Simulation summary

## β-Si3N4(10-10) with 4.5 NH2 and 4.5 NH per nm², after replacing 4.5 NH2 per nm² by Br, reaction NH2(surface) + HBr(g) → Br(surface) + NH3(g), 1.32 nm² cell
HSE06//r2SCAN+rVV10 results
remark: not checked against measurements
mean reaction energy (from zero up to this coverage): 0.03 eV
mean reaction energy (from 3.0 per nm² up to this coverage): 0.15 eV

## Rh(111) + 5.4 I/nm² (adsorbed on the bare surface), reaction HI(g) → I(surface) + 1/2 H2(g), simulation cell with a 0.75 nm² cross-section parallel to the surface
RPBE//r2SCAN+rVV10 results
remark: r2SCAN+rVV10 missed its lab check; r2SCAN+rVV10's magnetism here may be an artefact
mean reaction energy (from zero up to this coverage): -1.42 eV

## H-terminated Ge(100)-(2×1) (one H on each dimer atom) after adsorption of 18.8 O per nm², reaction O(g) → O(surface), simulation cell with a 1.28 nm² cross-section parallel to the surface
rev-vdW-DF2//r2SCAN+rVV10 results
remark: r2SCAN+rVV10 missed its lab check on metals; a rebuilt layer, which a real surface needn't reach
mean reaction energy (from zero up to this coverage): -5.65 eV

## initially bare ZrN(100), after adsorbing 7.2 H per nm², reaction H(g) → H(surface), 0.84 nm² cell
r2SCAN+rVV10 results
remark: not checked against measurements; a rebuilt layer, which a real surface needn't reach
mean reaction energy (from zero up to this coverage): -2.46 eV